r²SCAN+rVV10 gives Ag2ScInS4 (space group P2/m) a theoretical density of 5.33 g/cm³, an energy relative to the most stable decomposition products of 50 meV/atom and an energy of cohesion of 4.12 eV per atom. r²SCAN gives aluminium arsenate (AlAsO4) (space group P-1) a theoretical density of 4.09 g/cm³, an energy relative to the most stable decomposition products of 21 meV/atom and an energy of cohesion of 5.12 eV per atom. Experimentally, AlAsO4 (alarsite, P3121) has a density of 3.32 g/cm³.